First-principles data

crystal; case; functional; remark; log10 of the probability of reaction per impinging gas molecule at 300 °C, provided the layer does not block it
reaction CH3OH* → CH3* + OH* on Rh(211) precovered with 1.7 hfac per nm²; 1.78 nm² cell, hfac: hexafluoroacetylacetonate; harmonic transition-state theory on rev-vdW-DF2; "this method missed its lab check on clean surfaces' barriers; the layer has a lower arrangement that the search missed; the search may have missed a lower arrangement of the layer; any barrier to entering the layer is left out"; -5.3
surface reaction CH3CH2I(ads) → CH3CHI(ads) + H(ads) on Mo(110) precovered with 2.3 ethylcyclopentadienyl groups per nm²; surface cell area 1.75 nm²; harmonic transition-state theory on rev-vdW-DF2; "this method missed its lab check on clean surfaces' barriers; any barrier to entering the layer is left out; may be too fast, as any rise to the separated fragments isn't counted; a reactant or product has no intact minimum; further bonds break past the saddle"; -5.5
the reaction HCOOH* → COOH* + H* on Ru(0001) precovered with 0.6 cymene per nm²; 1.59 nm² cell, cymene: p-cymene; harmonic transition-state theory on r²SCAN+rVV10//rev-vdW-DF2; "the same calculation in rev-vdW-DF2 missed its lab check on clean surfaces' barriers; any barrier to entering the layer is left out"; 0.0
reaction CH3OH* → CH3O* + H* on Ir(211) precovered with 1.6 hfac per nm²; 1.82 nm² cell, hfac: hexafluoroacetylacetonate; harmonic transition-state theory on RPBE//rev-vdW-DF2; any barrier to entering the layer is left out; -2.7